Formula & Symmetry & Case & Functional & Remark & Specific surface energy [J/m²] \\
\hline
(101) FeNi2Ge3 surface & Pnma & - & DFT (r2SCAN) & - & 1.48 \\
(010) LiMg2Fe3O4(BO3)2 surface & Pbam & - & r2SCAN+U & - & 1.74 \\
(011) β-sodium aluminate surface & - & - & r2SCAN+rVV10 & - & 1.59 \\
(111) NaCaBi surface & P4/nmm & - & DFT (r2SCAN) & - & 0.45 \\
(310) Mn5SiO12 surface & Cmmm & - & DFT (r2SCAN) & - & 1.43 \\
(230) CuAl2PN4 surface & Pc & - & DFT (r2SCAN) & may be polar & 2.13 \\
V3Tc3MnRu & R3m & (10-17) surface & r2SCAN+rVV10 & - & 3.41 \\
(122) Mn6IrAl surface & Amm2 & - & DFT (r2SCAN) & - & 1.78 \\
(102) Ba3CdZnSc2As2O5 surface & I-4m2 & - & DFT (r2SCAN) & - & 0.86 \\
(01-12) Li2MnSn3O8 surface & R-3m & - & r2SCAN+U & - & 1.07 \\
(011) ordered CrAs0.5P0.5 surface & Pmmn & - & DFT (r2SCAN) & - & 1.25 \\
(001) MnFeAl surface & I4mm & - & DFT (r2SCAN) & - & 1.56 \\